Simulation summary

r2SCAN predicts that monoclinic NbTaSn2O7 (space group Cm) has a formation energy of -2.3 eV per atom. r2SCAN gives monoclinic Ga2AlInSe6 (space group Cm) a lowest optical phonon frequency at Γ (imaginary shown as negative) of 52.76 1/cm.